Simulation summary

Q: What does r2SCAN meta-GGA give for monoclinic O₁₂Pu₃Rb₂Sc (space group C2)?
A: The cell volume per atom is 17.8 Å^3/atom.